[r²SCAN+rVV10//rev-vdW-DF2] Mo(CO)₄(ads) → Mo(CO)₃(ads) + CO(ads) on Mo(321) (remark: this method puts whole depositions too far uphill): reaction energy relative to isolated adsorbed species, without coadsorbate interactions = -0.65 eV
[optB88-vdW//r²SCAN+rVV10] bare Ru(0001), reaction MoO2Cl2 → MoOCl2* + O* at a full inhibitor layer of butanethiol (bound by BuSH → C4H9S* + ½ H2; 5.7 per nm²), less one molecule per cell,, 1.57 nm² cell (remark: not checked against measurements; the inhibitors move aside, over an unknown barrier): E(adsorbed products) − E(separated reactants) = -1.81 eV